DFT results

vdW-DF3-opt1 predicts that MoRu3 (P6_3/mmc, hexagonal) has a density of electronic states g(E) within roughly 0.2 eV on either side of the Fermi level of 0.939 states/eV per atom.

HSE gives La4Ag3Zn (P4/mmm) (at 2 GPa) a density of electronic states g(E) within roughly 0.2 eV on either side of the Fermi level of 0.833 states/eV per atom.